Calculated properties

At the r2SCAN level, the (11-20) surface of Ga2Al3As4Sb (R3m) (8.2 Å film) shows a computed band gap of 1.24 eV.

According to LDA, a free-standing 2D crystal of ordered Hf0.5Ti0.5Te1.5Se0.5 has a computed band gap of 0.00 eV.

According to PW91, the (100) surface of ordered Sn0.5Si0.5O2 (P-42_1m) (t_film = 8.9 Å) has a computed band gap of 1.99 eV.

At the HSE06 level, HgZnS2 (P63mc) shows a computed band gap of 1.43 eV.